First-principles data

- LiPt3B (#189), crystal structure from r2SCAN: HSE06 ballistic conductance per unit area across the (0001) plane 0.914 ×10¹⁵ S/m², ballistic conductance per unit area across the (10-10) plane 0.332 ×10¹⁵ S/m², ballistic conductance per unit area across the (11-20) plane 0.324 ×10¹⁵ S/m², ballistic conductance per unit area across the (10-11) plane 0.865 ×10¹⁵ S/m²
- hexagonal Laves phase ScRu2: LAK (remark: not checked against measurements) ballistic conductance per unit area across the (0001) plane 0.917 ×10¹⁵ S/m², ballistic conductance per unit area across the (10-10) plane 0.570 ×10¹⁵ S/m², ballistic conductance per unit area across the (11-20) plane 0.590 ×10¹⁵ S/m², ballistic conductance per unit area across the (10-11) plane 0.695 ×10¹⁵ S/m², mean ballistic G/A, averaged over all planes 0.729 ×10¹⁵ S/m²
- fluorite-type yttrium dihydride, crystal structure from r2SCAN: PBEsol ballistic conductance per unit area across the (001) plane 0.456 ×10¹⁵ S/m², ballistic conductance per unit area across the (110) plane 0.493 ×10¹⁵ S/m², ballistic conductance per unit area across the (111) plane 0.524 ×10¹⁵ S/m²
- C14 Laves phase KAg2, crystal structure from r2SCAN: LAK ballistic conductance per unit area across the (0001) plane 0.301 ×10¹⁵ S/m², ballistic conductance per unit area across the (10-10) plane 0.347 ×10¹⁵ S/m², ballistic conductance per unit area across the (11-20) plane 0.358 ×10¹⁵ S/m², ballistic conductance per unit area across the (10-11) plane 0.383 ×10¹⁵ S/m²
- RhTe (P63/mmc), r2SCAN structure: PBEsol ballistic conductance per unit area across the (0001) plane 0.927 ×10¹⁵ S/m², ballistic conductance per unit area across the (10-10) plane 0.688 ×10¹⁵ S/m², ballistic conductance per unit area across the (11-20) plane 0.703 ×10¹⁵ S/m², ballistic conductance per unit area across the (10-11) plane 0.738 ×10¹⁵ S/m²
- NbAu2 (P6/mmm): HSE06 (remark: not checked against measurements; the lattice has imaginary phonons at 295 K in one or more functionals) ballistic conductance per unit area across the (0001) plane 0.600 ×10¹⁵ S/m², ballistic conductance per unit area across the (10-10) plane 0.225 ×10¹⁵ S/m², ballistic conductance per unit area across the (11-20) plane 0.230 ×10¹⁵ S/m², ballistic conductance per unit area across the (10-11) plane 0.533 ×10¹⁵ S/m², mean ballistic G/A, averaged over all planes 0.404 ×10¹⁵ S/m²
- YRu2Si2 (#139), crystal structure from r2SCAN: r2SCAN + SOC ballistic conductance per unit area across the (001) plane 0.666 ×10¹⁵ S/m², ballistic conductance per unit area across the (100) plane 0.510 ×10¹⁵ S/m², ballistic conductance per unit area across the (110) plane 0.486 ×10¹⁵ S/m², ballistic conductance per unit area across the (101) plane 0.540 ×10¹⁵ S/m², ballistic conductance per unit area across the (111) plane 0.491 ×10¹⁵ S/m²
- YB2C2 (#127), crystal structure from r2SCAN: r2SCAN + SOC ballistic conductance per unit area across the (001) plane 0.542 ×10¹⁵ S/m², ballistic conductance per unit area across the (100) plane 0.496 ×10¹⁵ S/m², ballistic conductance per unit area across the (110) plane 0.502 ×10¹⁵ S/m², ballistic conductance per unit area across the (101) plane 0.504 ×10¹⁵ S/m², ballistic conductance per unit area across the (111) plane 0.508 ×10¹⁵ S/m²
- La4Al5Br2 (#65), r2SCAN-optimized geometry with lattice parameters c < a < b: r2SCAN + SOC ballistic conductance per unit area across the (111) plane 0.187 ×10¹⁵ S/m²
- hcp Cd (P63/mmc), r2SCAN structure: LAK ballistic conductance per unit area across the (0001) plane 0.572 ×10¹⁵ S/m², ballistic conductance per unit area across the (10-10) plane 0.566 ×10¹⁵ S/m², ballistic conductance per unit area across the (11-20) plane 0.610 ×10¹⁵ S/m², ballistic conductance per unit area across the (10-11) plane 0.594 ×10¹⁵ S/m²
- SrPdIn2 (#63), r2SCAN-relaxed structure, a < c < b: HSE06 ballistic conductance per unit area across the (001) plane 0.462 ×10¹⁵ S/m², ballistic conductance per unit area across the (100) plane 0.385 ×10¹⁵ S/m², ballistic conductance per unit area across the (010) plane 0.343 ×10¹⁵ S/m², ballistic conductance per unit area across the (110) plane 0.383 ×10¹⁵ S/m², ballistic conductance per unit area across the (101) plane 0.409 ×10¹⁵ S/m², ballistic conductance per unit area across the (011) plane 0.442 ×10¹⁵ S/m²
- 211 MAX phase Nb2AlC, crystal structure from r2SCAN: HSE06 ballistic conductance per unit area across the (0001) plane 0.255 ×10¹⁵ S/m², ballistic conductance per unit area across the (10-10) plane 0.661 ×10¹⁵ S/m², ballistic conductance per unit area across the (11-20) plane 0.670 ×10¹⁵ S/m², ballistic conductance per unit area across the (10-11) plane 0.653 ×10¹⁵ S/m²
- NaPd3O4 (#223), crystal structure from r2SCAN: r2SCAN + SOC ballistic conductance per unit area across the (001) plane 0.317 ×10¹⁵ S/m², ballistic conductance per unit area across the (110) plane 0.346 ×10¹⁵ S/m², ballistic conductance per unit area across the (111) plane 0.365 ×10¹⁵ S/m²
- Sc2Pt (#62), after r2SCAN structural relaxation, unit cell with b < a < c: r2SCAN ballistic conductance per unit area across the (111) plane 0.372 ×10¹⁵ S/m²
- YCuAl (#189), crystal structure from r2SCAN: PBEsol ballistic conductance per unit area across the (0001) plane 0.531 ×10¹⁵ S/m², ballistic conductance per unit area across the (10-10) plane 0.449 ×10¹⁵ S/m², ballistic conductance per unit area across the (11-20) plane 0.450 ×10¹⁵ S/m², ballistic conductance per unit area across the (10-11) plane 0.564 ×10¹⁵ S/m²
- Sc9Ni5Ge8 (Immm), r2SCAN structure, axes a < b < c: r2SCAN ballistic conductance per unit area across the (111) plane 0.392 ×10¹⁵ S/m²
- CaPdPb (#62), after r2SCAN structural relaxation, unit cell with b < a < c: r2SCAN ballistic conductance per unit area across the (001) plane 0.389 ×10¹⁵ S/m², ballistic conductance per unit area across the (100) plane 0.311 ×10¹⁵ S/m², ballistic conductance per unit area across the (010) plane 0.377 ×10¹⁵ S/m², ballistic conductance per unit area across the (110) plane 0.360 ×10¹⁵ S/m², ballistic conductance per unit area across the (101) plane 0.371 ×10¹⁵ S/m², ballistic conductance per unit area across the (011) plane 0.396 ×10¹⁵ S/m²
- marcasite-type nickel diarsenide, r2SCAN-optimized geometry with lattice parameters c < a < b: r2SCAN + SOC ballistic conductance per unit area across the (111) plane 0.467 ×10¹⁵ S/m²
- Ni2HfGa (Fm-3m), r2SCAN structure: HSE06 ballistic conductance per unit area across the (001) plane 0.597 ×10¹⁵ S/m², ballistic conductance per unit area across the (110) plane 0.656 ×10¹⁵ S/m², ballistic conductance per unit area across the (111) plane 0.696 ×10¹⁵ S/m²
- L10 TiGa (#123): r2SCAN (remark: not checked against measurements) ballistic conductance per unit area across the (001) plane 0.612 ×10¹⁵ S/m², ballistic conductance per unit area across the (100) plane 0.763 ×10¹⁵ S/m², ballistic conductance per unit area across the (110) plane 0.830 ×10¹⁵ S/m², ballistic conductance per unit area across the (101) plane 0.745 ×10¹⁵ S/m², ballistic conductance per unit area across the (111) plane 0.815 ×10¹⁵ S/m², mean ballistic G/A, averaged over all planes 0.762 ×10¹⁵ S/m²
- CaPdAl (Pbcm), r2SCAN structure, axes c < a < b: r2SCAN ballistic conductance per unit area across the (001) plane 0.365 ×10¹⁵ S/m², ballistic conductance per unit area across the (100) plane 0.207 ×10¹⁵ S/m², ballistic conductance per unit area across the (010) plane 0.467 ×10¹⁵ S/m², ballistic conductance per unit area across the (110) plane 0.341 ×10¹⁵ S/m², ballistic conductance per unit area across the (101) plane 0.298 ×10¹⁵ S/m², ballistic conductance per unit area across the (011) plane 0.393 ×10¹⁵ S/m²
- Sr3Al2Si2 (#71), crystal structure from r²SCAN, cell edges a, b, c in order of increasing length: r2SCAN + SOC ballistic conductance per unit area across the (001) plane 0.0467 ×10¹⁵ S/m², ballistic conductance per unit area across the (100) plane 0.239 ×10¹⁵ S/m², ballistic conductance per unit area across the (010) plane 0.176 ×10¹⁵ S/m², ballistic conductance per unit area across the (110) plane 0.228 ×10¹⁵ S/m², ballistic conductance per unit area across the (101) plane 0.234 ×10¹⁵ S/m², ballistic conductance per unit area across the (011) plane 0.172 ×10¹⁵ S/m²
- YMgCu4 (#216), crystal structure from r2SCAN: LAK ballistic conductance per unit area across the (001) plane 0.524 ×10¹⁵ S/m², ballistic conductance per unit area across the (110) plane 0.580 ×10¹⁵ S/m², ballistic conductance per unit area across the (111) plane 0.579 ×10¹⁵ S/m²
- Lu3Ni8Al (#194), crystal structure from r2SCAN: PBEsol ballistic conductance per unit area across the (0001) plane 0.470 ×10¹⁵ S/m², ballistic conductance per unit area across the (10-10) plane 0.301 ×10¹⁵ S/m², ballistic conductance per unit area across the (11-20) plane 0.306 ×10¹⁵ S/m², ballistic conductance per unit area across the (10-11) plane 0.328 ×10¹⁵ S/m²